Calculations on tetragonal Ti$_{2}$SiGeO$_{8}$ (I$\bar{4}$m2) with TPSS yield a volume of 10.4 A^3/atom.